Computed values

Compound	Space group	Method	Remark	Mixing energy relative to CsHgBrI2 and CsHgBrCl2 in the P21/m structure [meV atom⁻¹]
CsHgBrICl	P21/m	DFT-HSE06	doubtful: the cell and its end members may not have kept one structure	-0.069